DFT results

crystal  space group  system  functional  remark  result
Rb2CaBr4(010) surface  C2/m, no. 12  10.8 Å thick film  DFT-HSE06  -  computed band gap 4.81 eV
MgZrIrIn  F-43m, no. 216  -  TPSS  -  computed smallest direct gap 1.284 eV
Fe4OF7  Imm2  Os substituting for Fe (site 1 of 3), 1 in 12  DFT-r2SCAN  doubtful: the moment doesn't fit the electron count, so bands are partly filled on this k-mesh  net spin moment of the cell 3.516 μB; largest spin moment on one atom 3.814 μB
Sr3Ga3Al2  P21/m  neutral Ga-on-Al antisite, 32-atom cell  DFT-PBEsol  -  density of states within about 0.4 eV of the Fermi level 0.393 states/eV per atom
PtAgCu5Al(11-20) surface  R3m, no. 160  6.2 Å thick film  DFT-r2SCAN  doubtful  density of states within about 0.2 eV of the Fermi level 0.342 states/eV per atom
TaPd(110) surface  P4/nmm, no. 129  11.6 Å thick film  DFT-HSE06  -  work function 4.55 eV
Zr3S2Te4  R3, no. 146  -  SOGGA11  doubtful: it includes the strain energy of another functional's geometry  energy of formation -1.21 eV/atom
Mg2PdBi  P4/mmm, no. 123  neutral Pd antisite on the Mg site (Pd_Mg), periodic cell with 32 atoms  DFT-r2SCAN  -  mean outward shift of the defect site's first shell of neighbours -0.051 Å; largest shift of a host atom 0.335 Å
Mg4Pt4Zn3In  P-43m  -  DFT-HSE06  -  energy of formation -0.58 eV/atom
Y3GeTe2  C2/m, no. 12  Lu dopant on an Y site (Lu_Y) (site 2 of 2), site fraction 1/18  PET-MAD-S 1.6 (machine-learned potential)  -  substitution energy 0.43 eV
FePtPdCu  I-4m2, no. 119  -  PBEsol+DMFT  -  largest lasting moment of a d shell in the paramagnet 2.881 μB; largest instantaneous moment of a d shell 3.011 μB
MgCo4Sn6(001) surface  I-42m, no. 121  4.7 Å thick film  DFT-r2SCAN  doubtful  density of states within about 0.2 eV of the Fermi level 0.980 states/eV per atom